{"formula": "α-cristobalite SiO2(101) with 4.9 single silanols per nm²", "case": "band of the C-O stretch of CO bonded to Ru (the higher in wavenumber of 2 such; one mode per cell) at the reacting site after the step O-Ru(C5H5)(CO)2* + H2O → O-Ru(OH)(CO)2* + CpH (earlier: RuCpEt(CO)2 binds at O-H and loses Et as C2H6), 1.6 nm² cell", "xc": "PBEsol", "remark": "such values missed their lab check in r2SCAN+rVV10; the product may have lower forms", "harmonic normal-mode frequency [cm⁻¹]": 2100}
{"formula": "monoclinic HfO2", "case": "Mg-Ta pair (Mg_{Hf}–Ta_{Hf}), charge -2, spin 1/2, about C1 symmetry, nucleus: Mg with 6 O at 2.04 to 2.26 Å, part of the defect, 3.15 Å from the atom with the most spin", "xc": "PBEsol on HSE06 geometries", "remark": "the isotropic part lacks core polarization", "²⁵Mg isotropic hyperfine coupling constant [MHz]": -0.84, "b(²⁵Mg) = (A∥ − a)/2 [MHz]": -0.12}
{"formula": "alpha-Al2O3", "sg": "R-3c", "case": "Ru on Al's site, charge +2, spin 3/2, about C3 symmetry, nucleus: O with 3 Al at 1.91 to 2.08 Å and 1 Ru at 1.96 Å, 1.96 Å from the atom with the most spin, mean of 3 alike", "xc": "r2SCAN on HSE06 geometries", "remark": "in a test radical the isotropic part was over 25% off the all-electron value", "¹⁷O isotropic hyperfine coupling constant [MHz]": -3.76, "A_dip(¹⁷O) (A∥ = A_iso + 2A_dip) [MHz]": 2.61}
{"formula": "reaction Ni(acac)2(g) + 2 SiH2Cl2(g) → NiSi(s) + 2 Hacac(g) + SiCl2(g) + 2 HCl(g)", "case": "Hacac: acetylacetone (enol), acac: acetylacetonate", "xc": "ωB97M(2) with measured sublimation enthalpies and rev-vdW-DF2's formation energy of the solid", "remark": "the same calculation in ωB97M-V missed its lab check", "heat of reaction at 298 K (ΔH) [eV]": 1.98}
{"formula": "SiC", "sg": "P6_3mc, no. 186", "case": "struck C lattice atom, 4H polytype, on one of the polytype's inequivalent sites, bonded to 4 Si, 192-atom cell at 0 K, kicked along [0.01 0.04 -0.05 1], 69° from pointing at a bonded neighbour, on a line that passes 0.1 Å from the Si atom 3.1 Å ahead, one trajectory after a recoil of 67.5 eV", "xc": "r2SCAN", "remark": "not checked against measurements", "highest potential energy of any trajectory frame, referenced to the ideal crystal [eV]": 51.58}
{"formula": "cleavage of the In–O bond by H2O2 (O–O bond retained) in water for the In(OH)2(H2O)-OIn(OH)2(H2O) cluster model of In2O3", "case": "3 further explicit waters, etchant at 1 mol/L, a path on which the metal first binds the new group", "xc": "B3LYP-D4/C-PCM", "remark": "this method missed its lab check; the metal has fewer neighbors than in many solids, so may react far more easily than its film; the metal may hold too few waters; ωB97M-V's barriers on metals are below measured ones; forms with a further bridge, which can be much lower, were left out", "free energy difference at 25 °C between the two points that fix the ωB97M-V barrier (upper minus lower) [kJ/mol]": 32.9}
{"formula": "amorphous Ga2O3", "case": "O atom (bonded to 3 Ga at 1.86 to 1.90 Å) (the highest in coupling of 4 such), defect-free, quenched sample 7", "xc": "LAK on r2SCAN geometries", "remark": "such values missed their lab check; a learned potential made the glass", "¹⁷O QCC (C_Q) [MHz]": 6.31}
{"formula": "otherwise hydrogen-covered GaN(0001) surface", "case": "reaction GeH4(g) + NH2* → NH(GeH3)* + H2(g) (exchange with a surface group; the two bonds swap partners) at a surface Ga atom, H on three top atoms in four, a neighbouring Ga bears H, 1.05 nm² cell", "xc": "rev-vdW-DF2//r2SCAN+rVV10", "remark": "not checked against measurements; the surface rearranged as it relaxed", "activation energy from an intermediate [eV]": 1.26, "transition-state energy relative to the separated reactants [eV]": 0.09, "reverse barrier from an intermediate [eV]": 1.07}
{"formula": "m-HfO2 (001) slab in vacuum (P21/c, 6 cation layers)", "case": "2×1 cell, bare, doped with 2 In for Hf and 1 O vacancy per 53 Å² cell, dopants in the second cation layer", "xc": "LDA on r2SCAN+rVV10 geometries", "remark": "not checked against measurements", "incorporation energy per In dopant from C-type In2O3, with monoclinic HfO2 as by-product [eV per In]": 0.897, "change in vacuum-level discontinuity on dopant incorporation (surface near the dopants minus remote surface) [eV]": 0.34}
{"formula": "NH2 adsorbate on Ru(0001) predosed with 1.3 hfac per square nanometre", "case": "1.59 nm² cell, hfac: hexafluoroacetylacetonate", "xc": "optB88-vdW//rev-vdW-DF2", "remark": "the same calculation in rev-vdW-DF2 missed its lab check on clean surfaces", "energy of formation from NH3(g) and H2(g) [eV]": -0.81}